Computed values

Task: estimate the r2SCAN with hybrid band edges result for a-Ca0.7Al0.3O1.15/4H-SiC (remark: a learned potential made the glass; this method failed a lab check: barrier for electrons).
Answer: conduction band step from 4H-SiC to Ca0.7Al0.3O1.15 0.235 eV

Q: What does DFT-HSE06 give for Sc3Si5(11-20)/Si(001) interface with Al substituted for Si (1.12×10¹⁴ cm⁻²) (remark: a nearly equal site gives another shift; an idealized interface; the same calculation in r2SCAN failed its lab check)?
A: The Schottky barrier height for electrons, φBn is 0.34 eV and the SBH for holes is 0.81 eV.

Q: What does r2SCAN+rVV10 with HSE06 band edges give for Mo(110) on ZnAl2O4(001) (spinel structure)?
A: The Ec − EF at the interface is 2.21 eV.

Q: What does r2SCAN with HSE06 band edges give for Zr3Cu4Si2 on ZnO(0001) (remark: this method failed its lab check)?
A: The Ec − EF at the interface is -0.83 eV and the EF − Ev at the interface is 3.33 eV.

Q: What does r2SCAN+rVV10 with HSE06 band edges give for the baddeleyite-structured zirconia(−111)/lead(001) interface?
A: The Ec − EF at the interface is 1.19 eV.

Q: What does r2SCAN+rVV10 with HSE06 band edges give for indium monoselenide monolayer supported on osmium(10-10) (remark: the sheet didn't stay whole; this method failed a lab check: a barrier's change between two contacts, against spectra)?
A: The Ec − EF at the interface is 0.922 eV and the EF − Ev at the interface is 1.49 eV.

Task: estimate the r2SCAN with HSE06 band edges result for MoSi2 on Si(111), with segregated Y (remark: this method failed its lab check).
Answer: Ec − EF at the interface 0.39 eV and EF − Ev at the interface 0.73 eV

Q: What does r2SCAN+rVV10 with HSE06 band edges give for W(110) on Ca-ended CaTiO3(010) (orthorhombic perovskite structure)?
A: The Ec − EF at the interface is 0.27 eV.

Q: What does r2SCAN with HSE06 band edges give for VIr on an indium phosphide (110) substrate (remark: this method failed its lab check)?
A: The Ec − EF at the interface is 0.41 eV and the EF − Ev at the interface is 0.92 eV.

Q: What does r2SCAN with HSE06 band edges give for Ti2AlC on a gallium nitride (10-10) substrate (remark: this method failed its lab check)?
A: The Ec − EF at the interface is 0.78 eV and the EF − Ev at the interface is 2.37 eV.

Task: estimate the r2SCAN+rVV10 with HSE06 band edges result for silicon carbide (110) [F-43m] contacted by Cr3C(010) [Pnma] (remark: this method failed a lab check: a barrier's change between two metals on one substrate).
Answer: Ec − EF at the interface 0.43 eV and EF − Ev at the interface 1.80 eV

Q: What does r2SCAN with HSE06 band edges give for vanadium diboride on a silicon(111) substrate (remark: this method failed its lab check)?
A: The Ec − EF at the interface is 0.76 eV and the EF − Ev at the interface is 0.36 eV.

Q: What does r2SCAN with HSE06 band edges give for ruthenium aluminide on an AlGaN2(0001) substrate (remark: this method failed its lab check)?
A: The Ec − EF at the interface is 2.25 eV and the EF − Ev at the interface is 1.93 eV.

Q: What does r2SCAN+rVV10 with HSE06 band edges give for InGaSb2(100) [P-4m2] [zincblende (110)] contacted by yttrium disilicide (10-11) [P6/mmm] (remark: this method failed a lab check: a barrier's change between two metals on one substrate)?
A: The Ec − EF at the interface is 0.05 eV and the EF − Ev at the interface is 0.07 eV.

Q: What does r2SCAN+rVV10 with HSE06 band edges give for La3TaO7(001) [Cmcm] contacted by CoPt(100) [P4/mmm] (remark: this method failed a lab check: a barrier's change between two metals on one substrate)?
A: The Ec − EF at the interface is 1.80 eV and the EF − Ev at the interface is 3.13 eV.

Task: estimate the r2SCAN with HSE06 band edges result for MgGa2 on a gallium phosphide (100) substrate (remark: this method failed its lab check).
Answer: Ec − EF at the interface 1.12 eV and EF − Ev at the interface 1.11 eV

Task: estimate the r2SCAN+rVV10 with HSE06 band edges result for Fd-3m LaMg2(111) on P63mc GaN(10-10) (remark: this method failed a lab check: a barrier's change between two metals on one substrate).
Answer: Ec − EF at the interface 0.71 eV and EF − Ev at the interface 2.49 eV

Task: estimate the r2SCAN+rVV10 with HSE06 band edges result for indium antimonide (110) [F-43m] contacted by titanium trialuminide (101) [I4/mmm] (remark: this method failed a lab check: a barrier's change between two metals on one substrate).
Answer: Ec − EF at the interface -0.26 eV and EF − Ev at the interface 0.35 eV

Task: estimate the r2SCAN+rVV10 with HSE06 band edges result for the magnesium titanate (10−14)/rhodium(111) interface.
Answer: Ec − EF at the interface 1.43 eV

Q: What does r2SCAN with HSE06 band edges give for vanadium disilicide on an AlGaN2(000-1) substrate (remark: this method failed its lab check)?
A: The Ec − EF at the interface is 0.76 eV and the EF − Ev at the interface is 3.42 eV.

Q: What does r2SCAN with HSE06 band edges give for RuB2 on β-Ga2O3(001) (remark: this method failed its lab check)?
A: The Ec − EF at the interface is 0.44 eV and the EF − Ev at the interface is 3.74 eV.

Task: estimate the r2SCAN+rVV10 with HSE06 band edges result for the potassium magnesium fluoride (110)/titanium(0001) interface.
Answer: Ec − EF at the interface 2.57 eV

Q: What does r2SCAN+rVV10 with HSE06 band edges give for sodium oxide (111) [Fm-3m] contacted by LaMg3(111) [Fm-3m] (remark: this method failed a lab check: a barrier's change between two metals on one substrate)?
A: The Ec − EF at the interface is 0.07 eV and the EF − Ev at the interface is 3.52 eV.

Task: estimate the r2SCAN+rVV10 with HSE06 band edges result for the lead tungstate (101)/ruthenium(0001) interface.
Answer: Ec − EF at the interface 1.66 eV